Calculated properties

compound & case & method & average DOS within approximately ±0.2 eV of the Fermi level [states/eV per atom] \\
\hline
Sc-Au-Ag-Ga compound ScAuAgGa & (110) film, ≈9 Å thick, Ag → Zn substitution at the outermost Ag sites & BEEF-vdW & 0.521 \\